Al-doped polar orthorhombic ZrO₂ (Pca2₁) with Al on 12.5% of cation sites and charge-compensating vacancies on 3.12% of O sites, Zr₂₈Al₄O₆₂ SQS supercell, one configuration, matched to the polar phase's (111) plane at +2% biaxial strain, own lowest-energy orientation; DFT (PBEsol) (remark: not checked against measurements; the best-oriented polar phase is strongly distorted); shortest edge length of the pseudo-cubic unit cell 5.047 Å; second-longest pseudocubic lattice parameter 5.090 Å; maximum pseudocubic lattice parameter 5.238 Å
Mo(110), with half a layer of O in threefold hollows (2×1), reaction Si2Cl6 → SiCl3* + SiCl3* (dissociative adsorption; SiCl3 = trichlorosilyl), 1.12 nm² cell; r2SCAN+rVV10 (remark: not checked against measurements); adsorption energy before reaction (negative if bound) -0.77 eV; product energy referenced to the separated reactants, at the energetically preferred site found -2.40 eV
gallium nitride, boron replacing gallium paired with manganese replacing gallium, charge 0, spin 2, about C1 symmetry, nucleus: Ga with 4 N at 1.93 to 1.96 Å, 3.28 Å from the atom with the most spin; r2SCAN on HSE06 geometries; e²qQ/h for ⁶⁹Ga 2.04 MHz; Voronoi atomic spin population ρ 0.013 electrons
hydroxylated (1̄11) face of monoclinic-phase ZrO₂ bearing 4.5 bridging OH groups per square nanometer, surface Zr atom (bonded to 6 O, and to O of the adsorbate; 1.5 Å below the adsorbate-free surface's top heavy atom; one of 2 alike) beside intact adsorbed Hf(OMe)4, surface concentration Γ = 0.75 nm⁻²; r2SCAN on r2SCAN+rVV10 geometries (remark: a bond of the surface opens); Bader effective charge of zirconium in the ground state 2.67 e; Bader charge on Zr in the core-hole state, including the charge of the hole 2.72 e
(101) face of alpha-cristobalite SiO₂ carrying 4.9 hydroxyls per square nanometre as single silanols, surface O atom (bonded to H and Si, and to Co of the adsorbate; donating an H bond to O; 0.1 Å below the adsorbate-free surface's top heavy atom) beside the adsorbed product of the step O-Co(C5H5)* + H2S → O-Co(SH)* + CpH (earlier: CoCp2 binds at O-H and loses Cp as CpH), surface concentration Γ = 0.61 nm⁻²; PBEsol ΔSCF on r2SCAN+rVV10 geometries (remark: its lab check passed, but had no case like this; the product may have lower forms); O 1s BE (vs. E_vac of the adsorbate-free surface, one-point calibration to experiment) 539.23 eV; ΔBE(O 1s) vs. the substrate peak 1.29 eV
thermal ALD of TiSi2 on Si-terminated C49-TiSi2(021) (axes a < c < b) from TiCpCl3, then SiH3N(CH3)2, doses: 10 Pa for 2 s then 100 Pa for 10 s, with 5 s purges; a mean-field microkinetic model on RPBE//rev-vdW-DF2 (worse than guessing on published processes) (remark: this model missed its lab check; the model has no sink for the precursor's carbon, so any that stays limits growth; no growth of TiSi2; that may be false, as this functional puts deposition too far uphill); net Si deposition per ALD cycle at 100 °C 0.00 atoms/nm²; net Ti deposition per ALD cycle at 100 °C 0.00 atoms/nm²; net Si deposition per ALD cycle at 200 °C 0.00 atoms/nm²; net Ti deposition per ALD cycle at 200 °C 0.00 atoms/nm²; net Si deposition per ALD cycle at 300 °C 0.013 atoms/nm²; net Ti deposition per ALD cycle at 300 °C 0.00 atoms/nm²
ferroelectric t-PbZr₀.₅Ti₀.₅O₃(001) (P4mm) between (001)-oriented gold plates with no voltage across them, film 17 cation planes thick, (Zr,Ti)O₂ termination, ordered-alloy model, Au (fcc) strained to fit the film, abrupt monodomain interfaces; TASK on r2SCAN+rVV10 geometries (remark: the same calculation in HSE06 missed its lab check; sensitive to the k-mesh); electron Schottky barrier height with polarization pointing away from the interface 2.39 eV; n-type Schottky barrier with polarisation pointing towards the interface 0.99 eV; hole Schottky barrier height with polarization pointing away from the interface 1.03 eV; Φ_p (P pointing toward the interface) 2.43 eV
2H-WSe2 [P63/mmc], P on Se's site next to Re on W's site, 2H polytype, at the measured lattice, charge 0, Cs symmetry; DFT (r2SCAN); bond length r(P–Re) in the defect centre 2.423 Å; total spin magnetic moment 0 μ_B
a-InGaZnO₄ obtained at a quenching rate of 3 K ps⁻¹, Ga atom (bonded to 4 O at 1.82 to 1.86 Å) (the highest in coupling of 3 such), non-defective cell, melt-quench realization 6; LAK on r2SCAN geometries (remark: such values missed their lab check; a learned potential made the glass; the sign means little, as η is near 1); ⁷¹Ga quadrupolar coupling constant C_Q 7.1 MHz
inward diffusion of O at the Si-terminated tetragonal WSi2(112) surface, 1.2 O atoms/nm², from its most stable site up to 2.15 Å deep to that 2.15 to 4.3 Å deep; RPBE on rescaled rev-vdW-DF2 geometries (remark: not checked against measurements; a host atom moved far off its site; not the effective barrier, as the route passes a lower minimum that would trap the atom); saddle-point energy relative to the initial site, ZPE not included 1.16 eV
Ni(CH₂CHCH₂)* → Ni(CH₂CCH₂)* + H* on the Ni-terminated (100) surface of δ-Ni₂Si (b < a < c setting) with 8.6 SiCl/nm² preadsorbed, supercell area of 1.05 nm²; rev-vdW-DF2 (remark: this method missed its lab check on clean surfaces' barriers; the layer rearranges into a lower form than its reference; the layer has a lower arrangement that the search missed; counts from the reactant's rearranged layer; the top may be too high, as its layer is in a higher form than the reactant's; a lower path may have been missed; no saddle, and the path may rise further); activation energy along the proposed path, from the adsorbed reactant 2.93 eV
amorphous In-Zn-O with In:Zn = 1:5, O atom (bonded to 4 Zn; 3.79 Å from the defect) at interstitial H (charge +1; as a hydroxyl; nearest metals Zn at 2.3 Å, Zn at 2.4 Å, Zn at 2.8 Å, Zn at 2.8 Å and Zn at 2.8 Å); DFT (r2SCAN) (remark: not checked against measurements; a learned potential made the glass; without the cell's charged background, about 0.2 eV higher per unit of positive charge; with the core hole its sign may differ); initial-state O 1s core-level binding energy shift relative to the O average in the defect-free film 0.07 eV; O 1s binding energy shift in the initial-state approximation, relative to the same atom without the defect 0.03 eV
amorphous Si₂N₂O with NH₂, OH and NH surface densities of 1.7, 3.4 and 3.4 nm⁻², respectively, etch step (*N)(*O)2Si(NH2) + HF(g) + H2O(g) → (*N)(*O)SiF(NH2) + *OH + H2O(g) (HF breaking the Si-O back bond, with H2O as the proton's relay), attack on the 1.63 Å bond of the Si with pre-reaction bonds to O (1.63, 1.64 Å) and N (1.71, 1.72 Å), in a cell of 1.18 nm²; HSE06-D3(BJ)//r2SCAN+rVV10 (remark: its edge-sharing tetrahedra may be unusually reactive; one patch of a glass that a learned potential made; one site of one small amorphous model; the surface is metastable, as it has a lower form); calculated band gap E_g of the thin slab after reaction (surface states included, any gas-phase product removed) 5.14 eV; highest occupied energy level of the slab relative to vacuum after the reaction step and removal of any gaseous product -6.25 eV; lowest unoccupied energy level of the slab relative to vacuum after the reaction step and removal of any gaseous product -1.11 eV
post-reaction complex for the gas-phase ligand metathesis SiF₂(CH₂CH₃)₂ + Zn(C₂H₅)₂ → SiF(CH₂CH₃)₃ + Zn(C₂H₅)F, multiplicity = 1; r2SCAN-D4//ωB97X-D3(BJ) (remark: not checked against measurements); H_rel (298 K, separated reactants as zero) 0.2 kJ mol⁻¹
gaseous Cu(acac)(CNMe), name: (acetylacetonato)(methyl isocyanide)copper; G0W0@ωB97X-D3(BJ)//ωB97X-D3(BJ) (remark: not checked against measurements); electron binding energy of occupied level 7, numbered downward from the highest with degenerate levels taken together 10.2 eV; electron binding energy of occupied level 8, numbered downward from the highest with degenerate levels taken together 11.6 eV; electron binding energy of occupied level 9, numbered downward from the highest with degenerate levels taken together 12.3 eV; electron binding energy of occupied level 10, numbered downward from the highest with degenerate levels taken together 13.0 eV; electron binding energy of occupied level 11, numbered downward from the highest with degenerate levels taken together 13.3 eV; electron binding energy of occupied level 12, numbered downward from the highest with degenerate levels taken together 13.7 eV
amorphous In-Ga oxide (In:Ga = 3:1), O atom (of a hydroxyl; neighbours Ga at 1.97 Å (which has 5 O), In at 2.13 Å (4 O), In at 2.60 Å (6 O); H at 0.988 Å; 0.99 Å from the defect) at interstitial H (charge +1; as a hydroxyl; nearest metals Ga at 2.5 Å, In at 2.6 Å, In at 2.9 Å, In at 3.0 Å and In at 3.1 Å), 1 eV broadening, energy scale calibrated to ZnO's measured peak; r2SCAN with a full core hole (remark: not checked against measurements; a learned potential made the glass); σ_peak (O K-edge absorption, 1st of 3 peaks) 0.84 Mb; σ_peak (O K-edge, 2nd of 3 peaks) 1.36 Mb; O K-edge XANES peak cross-section (peak 3 of 3) 0.84 Mb
BHCl₂(a) → BCl₂(a) + H(a) on the Rh(100) facet; RPBE//rev-vdW-DF2 (remark: not checked against measurements); energy of reaction with all species adsorbed separately -0.24 eV
hydroxylated α-Al2O3(0001), with 15.3 bridging OH per nm², C atom (in a molecule with no bond to the surface; bonded to H, 2 C and Ru; C-C 1.43 to 1.52 Å, C-Ru 2.16 Å; one of 4 alike) of intact adsorbed (benzene)(1,3-cyclohexadiene)ruthenium, coverage 0.73 per nm²; r2SCAN+rVV10; C–H bond length 1.09 Å; height along the surface normal, measured from the adsorbate-free slab's topmost heavy atom 4.3 Å
parallel bilayer of H-WTe2 on GaS in AbbA BcB stacking, stacking written from the bottom layer up, anion sites capitalized, lattice mismatch fully accommodated by strain; r2SCAN+rVV10 (remark: not checked against measurements); valence band maximum at the K point with respect to the top-surface vacuum level -4.900 eV; layer-resolved VBM weight (layer 1, numbered bottom to top) 0.00 %; layer-resolved VBM weight (layer 2, numbered bottom to top) 100 %; E_C(K) − E_vac,top -3.791 eV; wavefunction weight on layer 1 from the bottom at the conduction band edge E_c 0.00 %; wavefunction weight on layer 2 from the bottom at the conduction band edge E_c 100 %
gas-phase abstraction Ru(butadiene)(ethylbenzene) + O -> Ru(cyclo[C(CH₂CH₂)CHCHCHCHCH])(CH₂CHCHCH₂) + OH, PhEt: ethylbenzene; ωB97X-D3(BJ); C–H interatomic distance for the bond that reacts in the first reactant 1.10 Å; Mayer's bond order for the reacting carbon-hydrogen bond in the first-listed reactant 0.97; Hirshfeld charge of Ru in the first reactant 0.32 e; C Hirshfeld charge (reaction site, first reactant) -0.12 e
amorphous Ga2O3, Ga atom (bonded to 5 O; 2.91 Å from the defect) at an O vacancy with one H 2.9 Å away (charge -1; as H on metal; the missing O was bonded to 3 Ga; the metals nearest to the vacant site are Ga at 1.3 Å, Ga at 1.6 Å, Ga at 2.6 Å, Ga at 3.5 Å and Ga at 3.5 Å); LAK on r2SCAN geometries (remark: such values missed their lab check; a learned potential made the glass; metals trap two of the electrons); ⁷¹Ga quadrupolar coupling constant C_Q 19.9 MHz
bare Cr2O3(01-12), reaction Cr* + 3 CH3COOH(g) → Cr vacancy holding 3 H + Cr(CH3COO)3(g) at a top Cr atom (originally bonded to 5 O), 1.32 nm² cell; ωB97M-V//r2SCAN+rVV10 (remark: r2SCAN+rVV10 missed its lab check on which materials etch; the last uptake includes an O atom's return to its site); overall reaction energy per atom removed -1.36 eV
6-atom Bi cluster on the bare RuO₂(110) surface, lowest-energy structure found, unreacted with the surface; RPBE (remark: the same calculation in r2SCAN+rVV10 missed its lab check; a larger cell may hold a lower, longer shape; the slab's magnetism may be an artefact); cluster binding energy per atom vs. separated adatoms on the surface (positive = bound) 0.50 eV; binding energy of one atom to the rest of the adsorbed cluster, relative to an isolated adatom (positive if bound) 0.41 eV; cohesive energy per atom of the adsorbed cluster, including its bonding to the surface, vs. free atoms (positive = bound) 2.20 eV; fragmentation energy into adsorbed clusters of 4 and 2 atoms -0.23 eV; fragmentation energy into adsorbed clusters of 3 and 3 atoms 0.02 eV
β-silicon nitride, yttrium replacing silicon, net charge -1 e; HSE06 (partly with r2SCAN force constants) + T-matrix (remark: not checked against measurements; the defect's scattering is probably a little low; a charged defect's resonance can depend on the cell's size; this method makes the pure crystal's conductivity far too high); lowest resonance frequency in phonon scattering from the phase shifts, including broad resonances 2.9 THz
amorphous In-Ga oxide (In:Ga = 1:2), Ga atom (neighbours O at 1.82, 1.86, 1.88 and 1.89 Å; nearest metal Ga at 3.04 Å; 2.93 Å from the defect) at an O vacancy with one H 3.7 Å away (charge 0; as H on metal; the missing O was bonded to 3 Ga; the metals nearest to the vacant site are Ga at 1.7 Å, In at 2.2 Å, In at 2.3 Å, In at 3.0 Å and Ga at 3.4 Å); DFT (r2SCAN) (remark: not checked against measurements; a learned potential made the glass; this method's Ga and In couplings were 30 to 70% too small in two measured radicals; the isotropic part lacks core polarization; this form is never the stable one in HSE06); isotropic hyperfine coupling a_iso of gallium-69 100 MHz; smallest-magnitude ⁶⁹Ga A-tensor principal value 96.0 MHz; intermediate-magnitude principal value of the ⁶⁹Ga hyperfine tensor 97.0 MHz; ⁶⁹Ga hyperfine tensor eigenvalue of greatest magnitude 106 MHz
AlN(10-10), with one NH2 on each top Al and one H on each top N, reaction N-H* + SiH2(NEt2)2 → N-SiH2(NEt2)* + HNEt2 (first ligand exchange), 0.93 nm² cell; transition-state theory on HSE06-D3(BJ)//r2SCAN+rVV10 (remark: r2SCAN+rVV10 missed its lab check on barriers; a higher saddle may lie on the way; crowded by its periodic images); log10 of the rate constant (s⁻¹) for reaction from the adsorbed state at 100 °C 1.1; log10 of the rate constant (s⁻¹) for reaction from the adsorbed state at 200 °C 3.3; log10 of the rate constant (s⁻¹) for reaction from the adsorbed state at 300 °C 4.7; log10 of the rate constant (s⁻¹) for reaction from the adsorbed state at 400 °C 5.7
trinickel silicide [Pm3̄m], iodine in an interstitial position, most stable configuration, I chemical potential from HI (reactant) and H₂ (product); RPBE on rescaled r2SCAN geometries (remark: not checked against measurements; the lowest interstitial has a host atom off its site, which may take a high barrier to reach; the whole cell distorts with the interstitial, so it may depend much on the cell's size; the small cell strains the interstitial, raising its energy); solution energy without ZPE correction 7.22 eV; impurity solution energy after r2SCAN zero-point correction 7.24 eV
diamond cubic Si [Fd-3m], vacancy of Si next to interstitial Li, charge +1, spin 1, about C3v symmetry, nucleus: Li with 3 Si at 2.48 to 2.49 Å, part of the defect, 2.48 Å from the atom with the most spin; PBEsol on HSE06 geometries; isotropic hyperfine constant a(⁷Li) 6.48 MHz; ⁷Li dipolar hyperfine coupling T (A∥ = a_iso + 2T) -1.70 MHz; C_Q(⁷Li) -0.14 MHz; Voronoi atomic spin population ρ 0.222 electrons
hydroxylated monoclinic HfO₂(1̄11) surface (2.3 terminal OH/nm², 2.3 bridging OH/nm²), C atom (bonded to 2 H, N and C; one of 8 alike) of intact adsorbed Hf(NEt2)4, surface concentration Γ = 0.57 nm⁻²; r2SCAN on r2SCAN+rVV10 geometries (remark: at best metastable, as a reacted form is lower); Bader effective charge of carbon in the ground state 0.44 e; Bader charge on C in the core-hole state, including the charge of the hole -0.70 e; extra electrons in the adsorbate's Bader volumes with the core hole relative to the ground state (overestimate of charge transfer) 0.12; highest minus lowest initial-state C 1s core-level shift (CLS) among like atoms 0.89 eV
Si at the Σ13 (510)[001] symmetric tilt grain boundary in fcc Al, substituting on the most compressed Al site, one solute atom per 1.22 nm²; DFT (r2SCAN) (remark: this method missed its lab check); energy of the segregated solute minus that of the solute on a substitutional site in bulk Al -0.44 eV
anatase (titanium dioxide), yttrium replacing titanium, charge 0, spin 1/2, about C2v symmetry, nucleus: O with 2 Ti at 2.14 Å and 1 Y at 2.33 Å, with the most spin; hybrid DFT (HSE06) (remark: a lower, rearranged state exists); atomic p spin population ρ_p (PAW sphere) 0.710 electrons
zinc oxide, lead replacing zinc, M_tot = 1 μ_B at q = +1, M_tot = 0 μ_B at q = 0; r2SCAN + one-dimensional multiphonon theory with HSE06 coupling (remark: other routes probably dominate; depends on where the coupling is taken; such values missed their lab check badly, and real capture can be far faster); hole capture cross-section σ_p at 300 K via direct multiphonon emission, defect charge q = 0 before capture 1.4e-17 cm²